DFT results

| Crystal | System | Method | Remark | Calculated bandgap energy (counting any defect levels) [eV] |
|---|---|---|---|---|
| Cd-doped orthorhombic Pbcn Hf0.5Zr0.5O2 with 3.12% of cation sites doped and charge-compensating O vacancies on 1.56% of O sites | stress-free, Zr16Hf15CdO63 SQS supercell, one configuration | HSE06 on r2SCAN+rVV10 geometries | not checked against measurements | 5.11 |
| tetragonal (P42/nmc) ZrO2 co-doped with 3.12 at.% In and 3.12 at.% Nb (cation basis) | stress-free, Zr30InNbO64 SQS supercell, one configuration | LDA | not checked against measurements | 3.41 |